DFT results

SiGe (#8), +1.5% shear, axes [010] and [001]
functional: optB88-vdW
remark: doubtful
mean electron effective mass: 0.28 electron masses

FeAs2CrP6 (#15)
functional: DFT-PBE
net magnetic moment: 0.21 μB per atom

ZrSi2O6 (C222), +1.2% biaxial strain in the (001) plane
functional: DFT-PBEsol
lattice constant a: 5.249 Å
lattice constant b: 10.03 Å
lattice constant c: 5.912 Å
density: 2.598 g/cm³
mean distance to the nearest neighbour: 1.662 Å
shortest distance from O to its first shell of neighbours: 1.625 Å

Sr4Fe6WO16 (Fmm2)
functional: DFT (r2SCAN)
net magnetic moment: 0.00 μB per atom